Calculated properties

4H-SiC (space group P63mc), Ru on Si's site, 4H polytype, charge -1, spin 1/2, on the hexagonal site of Si, about Cs symmetry, nucleus: Si with 4 C at 1.85 to 1.90 Å, 3.09 Å from the atom with the most spin, mean of 2 alike / r2SCAN on HSE06 geometries / net spin on the atom (in its Voronoi cell): 0.036 electrons
m-hafnium oxide, $\mathrm{Ta_{Hf}}$-$\mathrm{N_{O}}$ associate, charge +1, spin 1/2, on the O site with 3 Hf at a mean 2.08 Å, about C1 symmetry, nucleus: Hf with 6 O at 2.05 to 2.24 Å and 1 N at 2.16 Å, 2.16 Å from the atom with the most spin / r2SCAN on HSE06 geometries (remark: this charge is never the stable one) / net spin on the atom (in its Voronoi cell): 0.000 electrons